| Formula | Space group | Functional | Atomic volume [Å^3/atom] |
|---|---|---|---|
| orthorhombic TbNiSn | Pnma | r2SCAN meta-GGA | 20 |
| Ru2Pd | P-3m1 | r2SCAN meta-GGA | 14 |